Computed values

According to PBEsol, monoclinic Tl$_3$Fr$_2$I$_5$ (#12) has a G$_{VRH}$ of 4.34 GPa, a Hill-averaged Young's modulus of 11.65 GPa, a Poisson's ratio (Voigt–Reuss–Hill average) of 0.342, an isotropic aggregate V$_P$ of 1.761 km/s and a speed of sound (shear waves, polycrystal) of 0.863 km/s.

At the MACE-MPA-0 (machine-learned potential) level, trigonal Al$_2$TiSrBa$_2$O$_9$ (#164) shows a G$_{VRH}$ of 79.46 GPa, a Hill-averaged Young's modulus of 203.6 GPa, an elastic stiffness coefficient c$_{11}$ of 267.8 GPa, an elastic stiffness coefficient c$_{12}$ of 104.1 GPa, an elastic stiffness coefficient c$_{13}$ of 96.75 GPa and an elastic stiffness coefficient c$_{33}$ of 266.4 GPa.